Pt$_{2}$RhV (P4/mmm) / r²SCAN / mean Bader charge (V): 1.37 e / mean Bader charge (Rh): -0.18 e / mean Bader charge (Pt): -0.60 e